* fluorite-type PtAl2 in Fm-3m, +1.12% shear strain between [001] and [110]: mBEEF DOS near EF (about ±0.2 eV) 0.377 states/eV per atom, average electron speed at the Fermi level 10.32 10⁵ m/s, total energy per atom referenced to zero strain 0.401 meV atom⁻¹, tangential stress 0.665 GPa
* MnAuNi in I4mm: PBEsol (remark: not the ground state) DOS near EF (about ±0.2 eV) 0.770 states/eV per atom, average electron speed at the Fermi level 3.259 10⁵ m/s, degree of spin polarisation around EF -4.93 %, second-order elastic constant C11 158.5 GPa, second-order elastic constant C12 186.4 GPa, second-order elastic constant C13 147.1 GPa
* Al3CuFe2 in #123, [110] axis strained uniaxially by -1.5%: PBEsol DOS near EF (about ±0.2 eV) 0.817 states/eV per atom, degree of spin polarisation around EF -26.48 %, maximum atom-resolved spin moment 0.226 Bohr magnetons, total energy per atom referenced to zero strain 2.413 meV atom⁻¹, σ (uniaxial, tension positive) -3.857 GPa
* Al2CuPt in #225: LDA DOS near EF (about ±0.2 eV) 0.211 states/eV per atom, average electron speed at the Fermi level 11.56 10⁵ m/s